HfNi6Ge6 (P6/mmm), -1.5% biaxial strain parallel to (0001); GAM; density of states within about 0.4 eV of the Fermi level 0.595 states/eV per atom; energy relative to the unstrained cell 7.489 meV/atom; mean in-plane stress, positive in tension -5.869 GPa
C6H16CoN10O8 (P-1), +2.4% biaxial strain parallel to (001); r2SCAN+rVV10; calculated band gap 1.95 eV
In4NP2As (Pm); PBEsol; elastic Debye temperature 276.9 K
PbSbAsO6 (P312); PBEsol; static dielectric constant 17.4
Sc5Co4Si (P4/mmm); SevenNet-l3i5 (machine-learned potential); elastic constant C44 22.13 GPa; Poisson's ratio (Hill average) 0.400; longitudinal speed of sound in a polycrystal 5.285 km/s; transverse speed of sound in a polycrystal 2.155 km/s; elastic Debye temperature 288.9 K
WRu5 (P-62m); MACE-MPA-0 (machine-learned potential) (remark: without LO-TO splitting); highest zone-center phonon frequency 194 cm-1
Ca2AlNbO6 (Fm-3m); PBEsol; formation energy -3.09 eV/atom
Li2ThAs2 (P-3m1); PET-OMat-S (machine-learned potential); formation energy -1.02 eV/atom
NiPt3Te4 (Fmmm), +3% biaxial strain parallel to (001); r2SCAN; longest distance from Ni to its first shell of neighbours 2.530 Å; strain normal to the (001) plane -2.325 %
GeSb6S10 (R-3m); rev-vdW-DF2; volume 23.8 Å³/atom
Al2PbZrO6 (R3), R3 ordered phase, 23% dissimilar pairs; SevenNet-l3i5 (machine-learned potential); energy relative to the R3 order with 100% unlike pairs 52.47 meV/atom
BiSF (P63mc); r2SCAN+D3(BJ); transverse speed of sound in a polycrystal 1.662 km/s; elastic Debye temperature 200.8 K